Simulation summary

Crystal & Space group & observed & Functional & Heat of formation [eV per atom] \\
\hline
La$_{6}$ZnSi$_{2}$ & Ama2, No. 40 & - & r²SCAN & -0.47 \\
Zr$_{4}$SiC$_{3}$ & P6$_{3}$/mmc, No. 194 & - & r²SCAN & -0.94 \\
SnHgCu2Te2S2 & C2 & - & r²SCAN+rVV10 & -0.26 \\
Y4TeS2 & R-3m & - & r²SCAN+rVV10 & -1.74 \\
Ag$_{2}$CuAsO$_{4}$ & P1, No. 1 & - & r²SCAN+rVV10 & -0.79 \\
Ba4ZrTi3O12 & I4mm & - & HSE06 & -3.27 \\
HoCu2Ge2 & I4/mmm & - & r²SCAN+rVV10 & -0.56 \\
Zn$_{2}$InPN$_{4}$ & I-4, No. 82 & - & r²SCAN+rVV10 & -0.47 \\
CuMg$_{2}$InSe$_{4}$ & I-42m, No. 121 & - & r²SCAN+rVV10 & -0.98 \\
NaCd$_{2}$ & P6/mmm, No. 191 & NaCd2 (Fd-3m): formation enthalpy -8.5 kcal/mol (298 K) & PBEsol & -0.09 \\
Y2IrGa3 & P63/mmc & - & r²SCAN & -0.86 \\
cubic perovskite KPaO$_{3}$ & - & - & r²SCAN & -3.37 \\